PBEsol gives wurtzite GaN with Mg on 8.33% of the cation sites and Nb on 4.17% of the cation sites (stress-free, one quasi-random Ga42Mg4Nb2N48 cell) (remark: not checked against measurements) a longitudinal acoustic velocity along c (open circuit) of 7.67 km/s. HSE06 gives wurtzite AlN co-doped with Sr (4.17% of cation sites) and Sn (4.17% of cation sites) (zero pressure, one Al44Sr2Sn2N48 SQS) a longitudinal acoustic velocity along c (open circuit) of 10.11 km/s.